DFT results

We ran r2SCAN+rVV10 on the etch step (*O)3Si(OCH3) + HF(g) + NH3(g) → (*O)2SiF(OCH3) + *OH + NH3(g) (HF breaking the Si-O back bond, with NH3 as the proton's relay) on α-SiO2 (cristobalite) (101) functionalized with 4.9 OCH3 groups per nm² (supercell cross-section 1.63 nm²) and found that its length of the new silicon–fluorine bond in the reaction product is 1.60 Å and its length of the new oxygen–hydrogen bond in the reaction product is 0.96 Å.
We ran r2SCAN+rVV10 on the etch step (*Si)2(*SiF)SiF + F2(g) → (*Si)(*SiF)SiF2 + *SiF (F2 breaking the Si-Si back bond; biaxially strained by -2%) on Si(100)-(2×1), with one F on each dimer atom (1.14 nm² cell) and found that its new silicon–fluorine bond length in the product, shorter of two is 1.58 Å and its Si-F bond length formed in the reaction, product geometry, longer of two is 1.63 Å.